Computed values

RPBE//rev-vdW-DF2 run on scission of CH₂NCH* into CH₂NC* and H* on the (100) face of the δ phase of Ni₂Si terminated by Ni (axes b < a < c) (remark: not checked against measurements) finished: reaction energy (each species adsorbed separately) = 0.16 eV
r2SCAN run on non-crystalline Ga₂O₃, Ga atom (bonded to 5 O; to 4 O without the defect; 3.18 Å from the defect) at interstitial H (charge +1; as a hydroxyl; nearest metals Ga at 2.3 Å, Ga at 2.6 Å, Ga at 2.7 Å, Ga at 2.8 Å and Ga at 2.9 Å) (remark: such values missed their lab check; a learned potential made the glass; includes a lasting rearrangement of the glass) finished: quadrupole coupling C_Q of ⁷¹Ga = 22.0 MHz, field-gradient asymmetry η = 0.55
r2SCAN+rVV10 run on wurtzite Al₀.₆₇Sc₀.₃₃N alloyed with Lu at 4.17% of the cation sites, fully relaxed, one Al₃₀Sc₁₆Lu₂N₄₈ SQS, lowest unconstrained polarization switching pathway found for 48 f.u. (remark: not checked against measurements) finished: switching barrier = 62.3 meV per formula unit
PBEsol run on cubic Al [Fm3̄m], substitutional V on the Al site at the 1/2⟨110⟩ edge dislocation, Burgers vector b = 1/2⟨110⟩, ξ = ⟨112⟩, glide on (111), linear defect density of 1 per 9.8 Å finished: distance from V to its nearest atom (in the bulk) = 2.76 Å, Löwdin charge of V (in the bulk) = 0.47 e
rev-vdW-DF2 run on reaction 2 CoCp(CO)2(g) + 5 Al(CH3)3(g) + 15/2 H2(g) → Co2Al5(s) + 2 CH3CHCH2(g) + 2 C2H4(g) + 4 CO(g) + 10 CH3(g) + 5 CH4(g) (remark: this method missed its lab check, putting depositions too far uphill) finished: electronic reaction energy = 13.20 eV, reaction free energy with each gas at 1 bar (200 °C) = 7.81 eV, reaction free energy with each gas at 1 bar (300 °C) = 6.65 eV, reaction free energy with each gas at 1 bar (400 °C) = 5.54 eV
HSE06 run on interstitial H near the Si(001)/Si₃N₄ interface, 1.5 Å from interface 1 in a-Si₃N₄, bonded to 1 N for q = +1 and to 1 Si for q = -1 (remark: one site in one model; shallow levels aren't counted) finished: stable charge with the Fermi level at the VBM of Si = 1 e, stable charge with the Fermi level at the CBM of Si = -1 e
transition-state theory on HSE06-D3(BJ)//r2SCAN+rVV10 run on hydroxylated monoclinic ZrO₂(1̄11) facet bearing 4.5 bridging OH groups per square nanometer, bis(ethylcyclopentadienyl)ruthenium adsorbed on a full inhibitor layer of butylphosphonic acid (bound by BuPO3H2 + OH* → PC4H10O3* + H2O; 4.5 per nm²), cell footprint 1.33 nm² (remark: not checked against measurements; the reference layer relaxed to a lower form; with estimated vibrations) finished: Arrhenius activation energy of molecular desorption (250 °C) = 0.67 eV, log10 of the rate constant of molecular desorption in s⁻¹ (150 °C) = 10.2, log10 of the rate constant of molecular desorption in s⁻¹ (250 °C) = 11.8, log10 of the rate constant of molecular desorption in s⁻¹ (350 °C) = 12.8
scalar-relativistic Hartree-Fock run on an isolated pair of neutral Hf atoms, lowest electronic state found, head-on collision, by centre-of-mass energy (remark: not checked against measurements; lacks spin-orbit coupling, which matters here) finished: distance of closest approach (at 3 eV) = 1.987 Å, distance of closest approach (at 10 eV) = 1.734 Å, distance of closest approach (at 30 eV) = 1.482 Å, distance of closest approach (at 100 eV) = 1.205 Å
scalar-relativistic r2SCAN run on Sc–Pb pair (neutral atoms, isolated), lowest-energy electronic state found finished: highest occupied orbital energy (0.3 Å apart) = -4.83 eV, highest occupied orbital energy (0.35 Å apart) = -4.52 eV, highest occupied orbital energy (0.4 Å apart) = -2.81 eV, highest occupied orbital energy (0.45 Å apart) = -3.15 eV, highest occupied orbital energy (0.5 Å apart) = -2.91 eV, highest occupied orbital energy (0.6 Å apart) = -3.28 eV
r2SCAN+rVV10 run on 7 at.% F-doped silica glass (SiOF) modeled as Si₃₆F₈O₆₈, reaction Si-O + NH3 → Si-NH2 + H-O of one molecule with one Si-O bond, TS structure for a 1.62 Å scissile bond chosen as representative, where the attacked silicon has 4 O ligands and the leaving oxygen binds 2 Si at 142° to the bond (remark: the glass is a bond-switching model) finished: Bader charge of the attacked Si = 3.23 e, Bader charge of the leaving O = -1.54 e, Bader charge of the molecule's N = -1.53 e, Bader charge of the transferred H = 0.59 e
PBE0-D3(BJ)//ωB97X-D3(BJ) run on the gas-phase dissociative electron attachment e⁻ + ScH2 → ScH + H⁻ (remark: not checked against measurements; a ground state's spin is unsure) finished: thermochemical threshold energy at 0 K = 2.14 eV
RPBE//rev-vdW-DF2 run on the reaction Ti(N(CH3)2)2(NH2)Cl* → Ti(N(CH3)2)2Cl* + NH2* on N/Ti-terminated TiN(100) finished: activation barrier from the adsorbed reactant = 1.46 eV
RPBE on r2SCAN geometries run on cubic Ir [Fm3̄m], substitutional W impurity (WIr) (remark: not checked against measurements) finished: solution energy (against bulk W) = -1.26 eV
HSE06-D3(BJ)//r2SCAN+rVV10 run on F-terminated α-Al₂O₃(0001) (15.3 F/nm²), ligand transfer F* + BCl3 → Cl* + BFCl2, which hands Cl to a top Al atom (originally bonded to 3 O and 3 F; already with 2 Cl in place of as many F), simulation cell with a 1.37 nm² cross-section parallel to the surface (remark: not checked against measurements; a surface atom is also pulled from its site) finished: reaction energy (from the separated reactants to the adsorbed products, before desorption) = 1.17 eV
PBE0-D3(BJ) run on gas-phase reaction ZnH(NMe2) → ZnH2 + MeN=CH2 (remark: not checked against measurements) finished: activation enthalpy at 298 K (one step) = 169.9 kJ/mol, activation entropy at 298 K and 1 bar (one step) = 5 J/(mol K)
r2SCAN run on Si solute at the (101̄2)[12̄10] symmetrical tilt grain boundary in hcp Ru, solute coverage of one atom per 0.69 nm² (remark: not checked against measurements) finished: free-surface segregation energy from a substitutional site in bulk Ru (negative if bound) (solute at its most stable site on either fracture surface) = -1.66 eV
transition-state theory on rev-vdW-DF2//r2SCAN+rVV10 run on amorphous Si3N4 with 4.3 NH2 and 4.3 NH per nm², carrying the product of N-H* + RuCp2 → N-Ru(C5H5)* + CpH, reaction Ru(C5H5)* + H2 → RuH* + CpH, 1.16 nm² slab cell, gas phase at 10 Pa (remark: not checked against measurements; from a constrained structure, not a true saddle; its edge-sharing tetrahedra may be unusually reactive; one patch of a glass that a learned potential made; the reference surface relaxed to a lower form; the slab has a lower form; the surface rearranged as it relaxed; with estimated vibrations) finished: log10 of the rate constant of the reaction from the adsorbed state in s⁻¹ (250 °C) = 5.9
r2SCAN run on amorphous InGaZnO_x (In/Ga/Zn molar ratio 1/1/2), O atom (bonded to 1 Ga and 2 Zn at 1.80 to 1.95 Å), pristine structure from quench run 2 (remark: such values missed their lab check; a learned potential made the glass) finished: quadrupole coupling C_Q of ¹⁷O = 4.40 MHz, field-gradient asymmetry η = 0.72
PBEsol run on cation-deficient wurtzite Al₀.₇₅Sc₀.₂₅N with 4.17% of cation sites vacant to compensate O on 12.5% of anion sites, unstressed single-domain crystal, disorder represented by a single Al₃₄Sc₁₂N₄₂O₆ quasirandom cell (remark: not checked against measurements) finished: elastic constant C11 = 287 GPa, elastic constant C12 = 137 GPa, elastic constant C13 = 115 GPa, elastic constant C33 = 214 GPa, elastic constant C44 = 92 GPa
DLPNO-CCSD(T)/CBS//B3LYP-D4 plus ωB97M-V/SMD solvation run on HF-induced scission of the B–O bond of the anionic complex [BF(OH)₂-OH]⁻ in the aqueous phase, dissociative route in 1 M etchant with 3 extra explicit solvent waters (remark: this method missed its lab check) finished: Gibbs energy of the reactant complex relative to the separated reactants (25 °C) = 7.8 kJ/mol, Gibbs energy of the first transition state relative to the separated reactants (B-O breaks, 25 °C) = 31.3 kJ/mol, Gibbs energy of the intermediate relative to the separated reactants (with the bond broken and nothing in its place, 25 °C) = -8.4 kJ/mol, Gibbs energy of the second transition state relative to the separated reactants (B-F forms, 25 °C) = 28.0 kJ/mol, Gibbs energy of the product complex relative to the separated reactants (25 °C) = -20.0 kJ/mol
r2SCAN run on amorphous InGaZnO4 of low density (5.24 g/cm³), H atom (of a hydroxyl; nearest O at 0.968 and 2.37 Å; its O has Zn at 1.99 Å (which has 4 O), In at 2.19 Å (4 O)) at interstitial H (charge -1; as a hydroxyl; nearest metals In at 2.6 Å, Zn at 2.6 Å, Ga at 3.0 Å, Ga at 3.0 Å and Ga at 3.1 Å) (remark: such values missed their lab check, which had only other elements; a learned potential made the glass; metals trap two of the electrons, and in HSE06 such forms are almost never as stable as charge +1) finished: quadrupole coupling C_Q of ²H = 0.295 MHz, field-gradient asymmetry η = 0.02
r2SCAN + spin-orbit coupling + Boltzmann transport with a constant mean free path run on cubic PtSbS [P2₁3], r²SCAN geometry (remark: the same calculation in r2SCAN missed its lab check; the mean Hall coefficient's sign depends on the scattering that is assumed) finished: ordinary weak-field Hall coefficient at 295 K (negative if electron-like) = 3.96 ×10⁻¹⁰ m³/C
r2SCAN on r2SCAN+rVV10 geometries run on half-monolayer (2×1) phase of O in triply coordinated sites on Mo(110), surface Mo atom (bonded to 2 O and 10 Mo, and to N of the adsorbate; 1.1 Å below the adsorbate-free surface's top heavy atom) beside the adsorbed product of the step N2H4 → NHNH2* + H* (N2H4 dissociates at a bond to H), surface coverage 0.89 nm⁻² (remark: the product may have lower forms) finished: Bader charge of Mo (ground state) = 0.83 e, Bader charge of Mo (with the core hole, counting its charge) = 0.36 e
PBE0-D3(BJ)//ωB97X-D3(BJ) run on product complex of the gas-phase ligand exchange Ir(acac)(CO)2 + BCl3 → IrCl(CO)2 + BCl2OC(CH3)(CHC(CH3)(O)), singlet; acac: acetylacetonate (remark: not checked against measurements) finished: enthalpy at 298 K relative to the separated reactants = -131.6 kJ/mol